Calculated properties

compound	space group	theory	remark	electron effective mass m* [m0]
Rb2AuAgTe2	C2/m	mTASK	-	0.64
AlInCu2OSe3	P1, no. 1	HLE17	-	0.16
Ge2TiCl8	C2/m	GLLB-SC	doubtful	1.32
Zn8S3SeTe4	P3m1, no. 156	PBEsol	doubtful: the gap is so narrow that the bands may be inverted	0.11
SnMg2Ge2O8	C2/m, no. 12	OFR2	-	0.31
HgHI	P1, no. 1	LDA	-	0.40
AuNaI2	P6_3/mmc, no. 194	r2SCAN	-	0.38
GaPbCsCl6	P312, no. 149	r2SCAN	-	1.35